We ran r²SCAN on a neutral Al vacancy in Al2SnO5 (Cmcm) (48-atom cell, from the pure elements) and found that its E$_{f}$ is 12.79 eV.

When a (100)-oriented AlNNiO surface (P4/nmm, No. 129) (5.3 Å film) is calculated with GGA-PBEsol, the mean distance to the closest neighbouring atom is 1.864 angstrom, the vertical distance between the film's topmost and bottommost nuclei is 3.842 angstrom and the shortest interatomic distance d$_{min}$ is 1.841 angstrom.

We ran r2SCAN+D3(BJ)-ATM+SOC on a 2D sheet of ordered PtS$_{1.25}$Te$_{0.75}$ (Pm, No. 6) (2 layers) (remark: doubtful) and found that its E$_{vac}$ − E$_{F}$ is 4.50 eV.

When Fe$_{2}$Ni (Pnma, No. 62) is calculated with GGA-PBEsol, the mean density of states in a window of roughly ±0.4 eV centred on E$_{F}$ is 1.222 states/eV per atom, the spin polarization near the Fermi level is -7.26 % and the largest local magnetic moment (spin contribution) is 2.295 μB.